rev-vdW-DF2 predicts that AlH2Br(a) → AlH2(a) + Br(a) on the Mo(110) facet (remark: this method puts whole depositions too far uphill) has a reaction energy with each species adsorbed separately of -0.42 eV.

HSE06-D3(BJ)//r2SCAN+rVV10 gives the reaction In (adatom) + Al (top layer) → In (top layer) + Al (adatom) (an adatom's exchange into the top layer) on clean AlN (11-20) (1.07 nm² slab cell) (remark: not checked against measurements) an energy of reaction of 3.25 eV and a best-site reaction energy to the product, among the sites sampled of 2.84 eV.